formula	space group	theory	result
Co2Gd5Ti	I4/mcm, tetragonal	PBE	crystallographic density Dx 7.93 g/cm3; decomposition energy (negative if stable) 214 meV per atom; atomisation energy per atom 4.17 eV/atom; total density of states (TDOS) at EF 1.38 per eV per atom
ZrMoF6	I4/mmm	r2SCAN	volume 20.1 A^3/atom